* tetragonal BaGa3Al (I4mm): GGA-PBEsol formation energy per atom -0.41 eV per atom